Task: estimate the r2SCAN+SOC result for germanium replacing aluminum (Ge_Al) in AlCo₂Si₂ (P-3m1, No. 164) (1 of 9 replaced).
Answer: DOS near EF (about ±0.4 eV) 0.302 states/eV per atom

Q: What does hybrid DFT (HSE06) give for Fe₃Mn₁₃ (Amm2, No. 38) (remark: doubtful: it relaxed to a cell whose proportions differ from the given one's by over 8%)?
A: The DOS near EF (about ±0.4 eV) is 0.382 states/eV per atom, the spin polarization ratio near the Fermi energy is -36.54 % and the largest local magnetic moment (spin contribution) is 4.374 Bohr magnetons.

Q: What does r2SCAN+rVV10 give for a neutral Ir-on-Mo antisite in TaMoIr2Co4 (Amm2) (32-atom cell)?
A: The DOS near EF (about ±0.4 eV) is 0.680 states/eV per atom, the spin polarization ratio near the Fermi energy is -20.63 %, the total magnetization of the cell is 15.73 Bohr magnetons and the largest local magnetic moment (spin contribution) is 1.444 Bohr magnetons.

Q: What does r2SCAN-L give for Pb substituting for Si in LaRh6Si3Sb (P-6m2) (1 in 9)?
A: The DOS near EF (about ±0.4 eV) is 0.434 states/eV per atom.

Q: What does MS-B86bl give for Co3CuS8 (R-3)?
A: The DOS near EF (about ±0.4 eV) is 0.563 states/eV per atom.

Task: estimate the DFT-PBEsol result for neutral interstitial hydrogen (Hᵢ) in Al₆CuNi₄Rh (Amm2, No. 38) (24 atoms/cell).
Answer: DOS near EF (about ±0.4 eV) 0.356 states/eV per atom

Task: estimate the r2SCAN+SOC result for CaPtAl3 (Fmm2).
Answer: DOS near EF (about ±0.4 eV) 0.413 states/eV per atom

Task: estimate the DFT (LDA) result for InS₄Sc₆ (P2₁/m, No. 11).
Answer: DOS near EF (about ±0.4 eV) 0.603 states/eV per atom

Task: estimate the r2SCAN+D3(BJ)-ATM result for neutral antisite tungsten on the copper sublattice (W_Cu) (14-fold site) in Al₆Cu₂RuW (Amm2, No. 38) (30 atoms/cell).
Answer: DOS near EF (about ±0.4 eV) 0.380 states/eV per atom

Q: What does HISS give for nickel replacing cobalt (Ni_Co) in CaCoGa₄ (P2₁/m, No. 11) (1 of 4 replaced)?
A: The DOS near EF (about ±0.4 eV) is 0.308 states/eV per atom.

Task: estimate the DFT (r2SCAN) result for VCo2Ni (R-3m) (remark: doubtful).
Answer: DOS near EF (about ±0.4 eV) 0.616 states/eV per atom, spin polarization ratio near the Fermi energy -50.54 % and largest local magnetic moment (spin contribution) 1.110 Bohr magnetons

Q: What does DFT-PBEsol give for CuTa₅ (P-1, No. 2)?
A: The DOS near EF (about ±0.4 eV) is 0.845 states/eV per atom.